Simulation summary

| Compound | Space group | Theory | Density [g/cm³] | Energy above competing phases [meV/atom] | Cohesive energy [eV/atom] | States at Fermi level [per eV per atom] |
|---|---|---|---|---|---|---|
| AlS8Zr4 | #166 | r²SCAN | 3.94 | 92 | 5.49 | 0.23 |
| Mo16Co16Ga15 | I-43m | r²SCAN | 8.48 | 172 | 4.42 | 0.26 |
| AuCsIn3Tl | #129 | r2SCAN+rVV10 | 8.06 | 33 | 2.72 | 0.43 |
| AsBaZr2 | #63 | r²SCAN | 5.23 | 104 | 4.81 | 0.75 |